Calculations on the strontium hafnium zirconium oxide Sr₂HfZrO₆ in Amm2 (at a pressure of 8 GPa) with PBE yield a longest Zr–X distance (X = first-shell neighbor) of 2.067 Å and a volume change of -4.698 %.
With PBEsol, we obtain for the zirconium molybdenum nitride Zr₃MoN₄ in Cmmm a longest Zr–X distance (X = first-shell neighbor) of 2.243 Å.
With PBE, we obtain for Co4HfZrSi4 in Cmmm (+1.5% uniaxial strain along [010]) a longest Zr–X distance (X = first-shell neighbor) of 3.073 Å and an avg. transverse strain ε_T of -0.409 %.
With PBEsol, we obtain for ZrTi7N8 in C2/m (+1% biaxial strain in the (001) plane) a longest Zr–X distance (X = first-shell neighbor) of 2.196 Å and an out-of-plane strain normal to (001) of -0.697 %.
Calculations on ordered Hf₀.₇₅Zr₀.₂₅O₂ in Amm2 (uniaxial strain ∥ [010]: -0.8%) with PBEsol yield a longest Zr–X distance (X = first-shell neighbor) of 2.079 Å and an avg. transverse strain ε_T of 0.279 %.
Calculations on ZrTiSiGe in Pm (+1.5% equibiaxial strain in (001)) with PBEsol yield a longest Zr–X distance (X = first-shell neighbor) of 2.906 Å and an out-of-plane strain normal to (001) of -1.288 %.
Calculations on the hafnium zirconium titanium silicide HfZrTi₂Si₈ in Cm (at a pressure of 6 GPa) with PBE yield a longest Zr–X distance (X = first-shell neighbor) of 2.968 Å and a volume change of -4.232 %.
Calculations on ZrSi₂ (zirconium disilicide) in Fddd (+1.5% equibiaxial strain in (001)) with PBEsol yield a longest Zr–X distance (X = first-shell neighbor) of 3.007 Å and an out-of-plane strain normal to (001) of -0.514 %.
With PBE, we obtain for Zr₂CN in C2/m (+3.6% equibiaxial strain in (001)) a longest Zr–X distance (X = first-shell neighbor) of 2.447 Å and an out-of-plane strain normal to (001) of -1.701 %.
With PBE, we obtain for RbLaZr2O6 in Amm2 (+1.6% biaxial strain in the (001) plane) a longest Zr–X distance (X = first-shell neighbor) of 2.166 Å and an out-of-plane strain normal to (001) of -1.113 %.
With PBEsol, we obtain for ZrP₂S₆ in Fdd2 a longest Zr–X distance (X = first-shell neighbor) of 2.563 Å.
Calculations on Zr2N2O in P21/m (-3% biaxial strain in the (001) plane) with PBE yield a longest Zr–X distance (X = first-shell neighbor) of 2.302 Å and an out-of-plane strain normal to (001) of 3.101 %.